- LiGdCu2F8 [I422]: r2SCAN+U ΔH_f -2.91 eV per atom
- NH4LiBeF4 [Pna2_1, No. 33]: r²SCAN compression modulus 36 GPa
- FeIr7 [Fm-3m, No. 225]: r²SCAN ΔH_f -0.07 eV per atom
- Cu3B7O13Cl [F-43c]: r2SCAN shifted to the HSE06 gap photon energy at which the direct absorption coefficient reaches 10 μm⁻¹ 3.62 eV, direct optical absorption coefficient α at λ = 589 nm 0.00 per μm, theoretical maximum power conversion efficiency of a 0.5 μm thick solar cell from direct absorption 0.8 %